Simulation summary

triclinic SSe7Si3Sn (P1, No. 1) was studied in GGA-PBE, where its ΔE_mix vs. C2 Sn4SSe7 and C2 Si4SSe7 equals -0.859 meV atom⁻¹.
Within r²SCAN, triclinic SSe7Si2Sn2 (P1, No. 1) is found to have a ΔE_mix vs. C2 Sn4SSe7 and C2 Si4SSe7 of -14.61 meV atom⁻¹.